First-principles data

formula, symmetry, method, result
TiAl3-type Pd3In, I4/mmm, DFT (r2SCAN), density 11.27 g cm⁻³; energy above the lowest-energy combination of other phases 6 meV atom⁻¹; E_coh per atom 4.17 eV atom⁻¹; D(EF) 0.34 per eV per atom
CaLa2Ru, Pnma, DFT (r2SCAN), density 5.46 g cm⁻³; E_coh per atom 4.26 eV atom⁻¹; D(EF) 0.85 per eV per atom
Si2H6O2, #4, r²SCAN+D4, density 1.39 g cm⁻³; energy above the lowest-energy combination of other phases 125 meV atom⁻¹
CuK2P, #63, DFT (r2SCAN), density 2.76 g cm⁻³; energy above the lowest-energy combination of other phases -28 meV atom⁻¹; E_coh per atom 2.68 eV atom⁻¹
Ru4Ti3B3, #186, DFT (PBEsol), density 8.19 g cm⁻³; D(EF) 0.77 per eV per atom
LaScSbF, I4/mmm, r²SCAN+rVV10, density 5.99 g cm⁻³; E_coh per atom 5.26 eV atom⁻¹; D(EF) 0.384 per eV per atom
Tl2SiCl6, Fm-3m, r²SCAN+rVV10, density 4.89 g cm⁻³; energy above the lowest-energy combination of other phases 33 meV atom⁻¹; E_coh per atom 3.27 eV atom⁻¹
OsCrO4, #18, r²SCAN+U, density 8.28 g cm⁻³; energy above the lowest-energy combination of other phases 10 meV atom⁻¹
Ni5Mn3As4, #6, DFT (r2SCAN), density 7.89 g cm⁻³; energy above the lowest-energy combination of other phases 31 meV atom⁻¹; E_coh per atom 4.04 eV atom⁻¹; D(EF) 0.39 per eV per atom
Ta2BaCsS6, #164, DFT (r2SCAN), density 5.37 g cm⁻³; energy above the lowest-energy combination of other phases 11 meV atom⁻¹; E_coh per atom 5.21 eV atom⁻¹
AuLu3N, #221, DFT (r2SCAN), density 12.55 g cm⁻³; energy above the lowest-energy combination of other phases 108 meV atom⁻¹; E_coh per atom 5.39 eV atom⁻¹; D(EF) 0.88 per eV per atom
Ca3Ti2Ir2O12, P1, r²SCAN+rVV10, density 6.00 g cm⁻³; energy above the lowest-energy combination of other phases 62 meV atom⁻¹; E_coh per atom 5.94 eV atom⁻¹; D(EF) 0.24 per eV per atom